1. orthorhombic HfGeO<sub>4</sub> [Cmmm]: GW (G0W0@PBE) calculated smallest valence-to-conduction band gap at the same k-point 3.026 eV
2. tetragonal ordered CuAl<sub>0.5</sub>Ga<sub>0.5</sub>S<sub>2</sub> [I-4], -3% biaxial strain parallel to (001), zero out-of-plane strain: LDA calculated smallest valence-to-conduction band gap at the same k-point 1.282 eV